1. triclinic C10H22MgN4O16P4 (P-1), at 4 GPa: r2SCAN+D3(BJ) directional harmonic mean hole mass ⟨1/m_h*⟩⁻¹ 3.378 m0
2. triclinic C17H10N5O8Se4 (P-1): HSE12s (remark: doubtful) conduction-band effective mass 6.14 m0